Calculated properties

AuCoO2 [R-3m], (11-20) surface, 7.2 Å film by r²SCAN -> calculated VBM–CBM gap 0.00 eV
W<sub>2</sub>Co (100) [I4/mcm, No. 140], film thickness 11.8 Å by r²SCAN -> E<sub>surf</sub> 3.69 J m⁻²
Hf<sub>4</sub>ZrAl [P-6, No. 174] by r²SCAN -> mean density of states in a window of roughly ±0.4 eV centred on E<sub>F</sub> 0.749 states/eV per atom, E<sub>mix</sub> (ref. Hf<sub>5</sub>Al and Zr<sub>5</sub>Al, both P-62m) 3.493 meV atom⁻¹
Ni<sub>2</sub>AuZn (100) [Pmmn, No. 59], film thickness 6.4 Å by PBEsol+DMFT -> largest long-lived d-shell local moment in the paramagnetic state 0.384 μB, instantaneous d-shell moment (maximum over sites) 0.989 μB, QP mass enhancement 2.253
Y5AuTe4, slab model of the (001) surface, about 9 Å thick (on the ordered crystal's own axes) by HSE06 -> calculated VBM–CBM gap 0.00 eV
Zn2MnNbO6 [P1] by r²SCAN -> hole conductivity effective mass (directional harmonic mean) 1.317 m₀, shear modulus (VRH average) 74.21 GPa, E<sub>VRH</sub> 194.2 GPa, largest local magnetic moment (spin contribution) 3.405 μB, ν<sub>H</sub> 0.309, longitudinal wave speed c<sub>L</sub> in a polycrystal 6.794 km/s
Sr<sub>3</sub>NBi (11-20) [P6<sub>3</sub>/mmc, No. 194], film thickness 7.2 Å by PBEsol+D3(BJ) (remark: doubtful: it includes the strain energy of another functional's geometry) -> E<sub>surf</sub> 1.01 J m⁻²
Ca2Al2O5 [Ima2], Ta substituting for Ca, 1 in 8 by LDA -> net spin magnetisation per cell 1 μB, largest local magnetic moment (spin contribution) 0.410 μB
Ca<sub>2</sub>VMnO<sub>7</sub> [Cm, No. 8], neutral O-site vacancy (v<sub>O</sub>) (site 2 of 5), supercell of 33 atoms by r2SCAN+rVV10 -> net spin magnetisation per cell 8 μB, largest local magnetic moment (spin contribution) 2.354 μB
orthorhombic distrontium silicide [Pnma, No. 62], neutral Sr-site vacancy (V<sub>Sr</sub>) (3-fold site), supercell of 24 atoms by PBEsol -> calculated largest eigenvalue gap in the neighborhood of the Fermi level 0.467 eV, calculated energy separation between the highest filled and lowest empty states 0.000 eV
Sc<sub>2</sub>InSi<sub>2</sub> [P4/mbm, No. 127] by SevenNet-l3i5 (machine-learned potential) -> incompressibility 89 GPa
Ga<sub>2</sub>AlN<sub>2</sub>As (100) [Imm2, No. 44], film thickness 3.4 Å by HSE06 -> calculated minimum direct band gap 0.982 eV